First-principles data

At the r²SCAN, with faces that a learned potential relaxed and DFT didn't level, LaRu₂Ge₂ (I4/mmm, #139) (face: (1 0 3)) shows a formation energy of a 5 nm particle, from slabs that a learned potential relaxed and DFT didn't of -0.456 eV per atom.

According to r²SCAN+rVV10, RbNaCdO₂ (I-4m2, #119) has a volume of 18 Å³/atom.

According to r²SCAN+rVV10, Ti₄NiAg (P4/mmm, #123) has a bulk modulus of 136 GPa.

At the HSE06 level, Ag₂SiTeS₂ (Imm2, #44) shows a theoretical least direct gap of 1.72 eV and a theoretical band gap with spin-orbit coupling of 1.70 eV.

At the HSE06 level, Ca₃TiV₁₂O₃₂ (C2/m, #12) (remark: the magnetic order is undecided) shows a largest atomic moment of 1.45 μB, a magnetisation of 0.11 T and a lead of parallel spins over the best other order of 1 meV per magnetic atom.

At the r²SCAN+rVV10 level, the (331) surface of LiMgPdGa (F-43m) (remark: perhaps lowered by a distortion) shows a surface energy of 1.0 J/m2.

At the r²SCAN level, Nb₃Tc (P4/mmm, #123) shows a density of 9.22 g/cm³, an energy above competing phases of 5 meV/atom, a cohesive energy of 6.62 eV/atom and a states at Fermi level of 0.58 per eV per atom.

According to r²SCAN, a neutral oxygen monovacancy in ordered Hf₀.₇₅Zr₀.₂₅O₂ (I-42m, #121) (at the O-rich extreme) has a formation energy of 6.3 eV.

According to r²SCAN, Ca2Ga3 (Cmcm) has a theoretical band gap of 0.0 eV.

At the r²SCAN level, NbW3 (Fm-3m) shows a surface energy of the lowest termination of the easiest face of 2.48 J/m² and a work function of the lowest termination of the easiest face of 4.58 eV.

According to HSE06, ordered InSb₀.₁₂₅As₀.₈₇₅ (F-43m, #216) has a theoretical band gap of 0.2 eV.

According to r²SCAN, a neutral oxygen monovacancy in Sc₃BO₆ (Cmc2₁, #36) has a change of the net moment by a vacancy of 0.00 μB.